triclinic TaP4S4Cl5 (space group P-1, no. 2); r2SCAN+rVV10; splitting of the top two valence bands 0.01 eV
tetragonal AgMg2InS4 (space group I-42m, no. 121); DFT (r2SCAN); splitting of the top two valence bands 0.00 eV
orthorhombic PbGa2S4 (space group Fddd, no. 70); DFT (r2SCAN); splitting of the top two valence bands 0.00 eV
rhombohedral Na2SrPbF6 (space group R3, no. 146); DFT (r2SCAN); splitting of the top two valence bands 1.48 eV